DFT results

## Sr2Pd2Ga [Immm], (100) surface, 8.6 Å film
r2SCAN+rVV10 results
vacuum work function: 2.79 eV

## rhombohedral Cs3RhF6 [R-3], substitutional Ba on the Cs site (site 1 of 2), 1 in 9
BLYP results
ΔE_sub: -1.71 eV

## orthorhombic Cd2SiO4 [Fddd], (0 0 1) facet, 5.9 Å film
GGA-PBEsol results
surface energy σ: 0.82 J/m2

## tetragonal MnAg3S4 [I-42m]
HSE results
remark: doubtful: it includes the strain energy of another functional's geometry
ΔHf: -0.11 eV per atom

## Rb2YScS4 [P-3m1], (11-20) surface, 3.9 Å film
r²SCAN results
ionisation energy: 5.39 eV

## triclinic Sc2ZnVO6 [P1]
GW (G0W0@r2SCAN) results
calculated E_gap (HOMO-LUMO): 1.949 eV

## Mg13Mn [C2/m], (110) surface, 14.2 Å film
r²SCAN results
remark: not the ground state; doubtful
spin polarization near the Fermi level: -7.15 %

## LaAuGe, (11-20) thin film, about 9 Å thick (on the ordered crystal's own axes), with Ag for the outermost Au
HSE results
vacuum work function: 3.44 eV